First-principles data

compound	system	functional	remark	result
clean a-Al<sub>2</sub>O<sub>3</sub> surface	(dimethylamino)trimethylsilane adsorbed, surface cell area 1.11 nm²	r2SCAN+rVV10	one patch of a glass that a learned potential made	change in surface dipole moment per simulation cell upon adsorption (positive when its positive end faces outward) 0.84 e Å; zero-point vibrational energy correction to E<sub>ads</sub> 0.10 eV; entropy of adsorption in the harmonic approximation at 250 °C and 1 bar -211 J/(mol K)
AlN(0001), with NH2 on three in four of the top Al atoms and NH3 on the rest	MoOCl4 adsorbed, 1.00 nm² cell	r2SCAN+rVV10	an electron probably moves on adsorption; the adsorbed molecule is an ion; the polar slab has an unscreened field	change in surface dipole moment per simulation cell upon adsorption (positive when its positive end faces outward) -0.80 e Å; zero-point vibrational energy correction to E<sub>ads</sub> 0.01 eV; entropy of adsorption in the harmonic approximation at 250 °C and 1 bar -167 J/(mol K)
dried amorphous SiO2, with strained, exposed Si and 1.4 free OH per nm²	GeH4 adsorbed, 1.45 nm² cell	r2SCAN+rVV10	one patch of a glass that a learned potential made; the slab has a lower form	change in surface dipole moment per simulation cell upon adsorption (positive when its positive end faces outward) 0.00 e Å; zero-point vibrational energy correction to E<sub>ads</sub> 0.03 eV; entropy of adsorption in the harmonic approximation at 250 °C and 1 bar -112 J/(mol K)
a-HfO<sub>2</sub> (6.7 OH/nm²)	ethanol adsorbed, surface cell area 1.19 nm²	r2SCAN+rVV10	one patch of a glass that a learned potential made	change in surface dipole moment per simulation cell upon adsorption (positive when its positive end faces outward) 0.20 e Å; zero-point vibrational energy correction to E<sub>ads</sub> 0.07 eV; entropy of adsorption in the harmonic approximation at 250 °C and 1 bar -176 J/(mol K)
bare W(110) surface	dimethylbis(methylcyclopentadienyl)hafnium adsorbed, surface cell area 1.13 nm²	r2SCAN+rVV10	crowded by its periodic images; the adsorbed molecule has a nearly broken bond	change in surface dipole moment per simulation cell upon adsorption (positive when its positive end faces outward) 1.11 e Å; work function change upon adsorption -1.78 eV; zero-point vibrational energy correction to E<sub>ads</sub> -0.26 eV; entropy of adsorption in the harmonic approximation at 250 °C and 1 bar -241 J/(mol K)
Ru(0001) surface covered by a quarter monolayer of oxygen on hcp sites in a (2×2) pattern	tetrakis(dimethylamido)hafnium adsorbed, surface cell area 1.01 nm²	r2SCAN+rVV10	crowded by its periodic images	change in surface dipole moment per simulation cell upon adsorption (positive when its positive end faces outward) 0.76 e Å; work function change upon adsorption -1.36 eV; zero-point vibrational energy correction to E<sub>ads</sub> 0.16 eV; entropy of adsorption in the harmonic approximation at 250 °C and 1 bar -305 J/(mol K)
bare Mo(110) surface	WF6 adsorbed, surface cell area 1.12 nm²	r2SCAN+rVV10	the adsorbed molecule has a nearly broken bond	change in surface dipole moment per simulation cell upon adsorption (positive when its positive end faces outward) -0.47 e Å; work function change upon adsorption 0.73 eV; zero-point vibrational energy correction to E<sub>ads</sub> -0.03 eV; entropy of adsorption in the harmonic approximation at 250 °C and 1 bar -166 J/(mol K)
amorphous Si3N4 with 4.3 NH2 and 4.3 NH per nm², carrying the product of N-H* + Mo(NMe2)4 → N-Mo(NMe2)3* + HNMe2	H2 adsorbed, 1.16 nm² cell	r2SCAN+rVV10	one patch of a glass that a learned potential made; the reference surface relaxed to a lower form; the slab has a lower form	change in surface dipole moment per simulation cell upon adsorption (positive when its positive end faces outward) 0.07 e Å; zero-point vibrational energy correction to E<sub>ads</sub> 0.19 eV; entropy of adsorption in the harmonic approximation at 250 °C and 1 bar -132 J/(mol K)
bare Cu(111) surface	H2O adsorbed on a full inhibitor layer of pyridine (bound by pyridine → C5H4N* + ½ H2; 4.7 per nm²), surface cell area 1.48 nm²	r2SCAN+rVV10	-	change in surface dipole moment per simulation cell upon adsorption (positive when its positive end faces outward) -0.24 e Å; work function change upon adsorption 0.30 eV; zero-point vibrational energy correction to E<sub>ads</sub> 0.06 eV; entropy of adsorption in the harmonic approximation at 250 °C and 1 bar -121 J/(mol K)
bare Co(0001) surface	Mo(C6H6)2 adsorbed, surface cell area 0.84 nm²	r2SCAN+rVV10	crowded by its periodic images; the adsorbed molecule has a nearly broken bond	change in surface dipole moment per simulation cell upon adsorption (positive when its positive end faces outward) 0.85 e Å; work function change upon adsorption -1.82 eV; zero-point vibrational energy correction to E<sub>ads</sub> -0.11 eV; entropy of adsorption in the harmonic approximation at 250 °C and 1 bar -171 J/(mol K)
H-terminated Si(110) (one H per top-layer Si atom)	MoO2Cl2 adsorbed, surface cell area 1.25 nm²	r2SCAN+rVV10	-	change in surface dipole moment per simulation cell upon adsorption (positive when its positive end faces outward) -0.14 e Å; zero-point vibrational energy correction to E<sub>ads</sub> 0.01 eV; entropy of adsorption in the harmonic approximation at 250 °C and 1 bar -158 J/(mol K)
a-Ta<sub>2</sub>O<sub>5</sub> (4.7 OH/nm²)	tricarbonyl(trimethylenemethane)ruthenium adsorbed, surface cell area 1.27 nm²	r2SCAN+rVV10	one patch of a glass that a learned potential made; the slab has a lower form	change in surface dipole moment per simulation cell upon adsorption (positive when its positive end faces outward) -0.06 e Å; zero-point vibrational energy correction to E<sub>ads</sub> 0.03 eV; entropy of adsorption in the harmonic approximation at 250 °C and 1 bar -183 J/(mol K)
(111)-oriented TiN terminated by a full monolayer of NH instead of the next plane of nitrogen	bis(ethylcyclopentadienyl)ruthenium adsorbed, surface cell area 0.93 nm²	r2SCAN+rVV10	-	change in surface dipole moment per simulation cell upon adsorption (positive when its positive end faces outward) -0.03 e Å; work function change upon adsorption 0.06 eV; zero-point vibrational energy correction to E<sub>ads</sub> 0.01 eV; entropy of adsorption in the harmonic approximation at 250 °C and 1 bar -183 J/(mol K)
m-ZrO<sub>2</sub>(-111) hydroxylated with 4.5 bridging OH nm⁻²	aniline adsorbed, surface cell area 1.33 nm²	r2SCAN+rVV10	includes a rearrangement of the surface	change in surface dipole moment per simulation cell upon adsorption (positive when its positive end faces outward) 0.09 e Å; zero-point vibrational energy correction to E<sub>ads</sub> 0.06 eV; entropy of adsorption in the harmonic approximation at 250 °C and 1 bar -183 J/(mol K)